DFT results

a lone Na ad-atom on Cu(110) was studied in transition-state theory on r²SCAN+rVV10 (remark: this method missed its lab check on barriers; the prefactor is assumed, and may be tenfold off), where its rate per path of exchange with a surface atom (25 °C) equals 0.085 s⁻¹, its rate per path of exchange with a surface atom (100 °C) equals 39 s⁻¹, its rate per path of exchange with a surface atom (250 °C) equals 43000 s⁻¹ and its rate per path of exchange with a surface atom (400 °C) equals 2.1e+06 s⁻¹. an isolated W adatom on Al(111) under 1.5% biaxial tensile strain was studied in transition-state theory on PBEsol (remark: not checked against measurements; the prefactor is assumed, and may be tenfold off), where its rate per path of exchange with a surface atom (25 °C) equals 4.8e+10 s⁻¹ and its rate per path of exchange with a surface atom (100 °C) equals 1.6e+11 s⁻¹. Within transition-state theory on PBEsol with r²SCAN+rVV10's prefactor, a lone Pt ad-atom on Mo(211) (remark: the same calculation in r2SCAN+rVV10 missed its lab check on barriers; the prefactor is assumed, and may be tenfold off) is found to have a rate per path of exchange with a surface atom (25 °C) of 3.8e-13 s⁻¹, a rate per path of exchange with a surface atom (100 °C) of 3.3e-08 s⁻¹, a rate per path of exchange with a surface atom (250 °C) of 0.014 s⁻¹ and a rate per path of exchange with a surface atom (400 °C) of 18 s⁻¹.